First-principles data

an interstitial O2 molecule in amorphous In-Ga-Zn oxide (In:Ga:Zn = 3:1:2) / HSE06 (relaxed in HSE06) (remark: a learned potential made the glass; not checked against measurements, and a related check on crystals missed) / standard deviation over sites beside voids of the transition level (0/-1): 0.42 eV
interstitial molecular O$_{2}$ in amorphous In-Ga-Zn-O with In:Ga:Zn of 3:1:1 / HISS (remark: a learned potential made the glass; not checked against measurements, and a related check on crystals missed) / standard deviation over sites beside voids of the transition level (-1/-2): 0.32 eV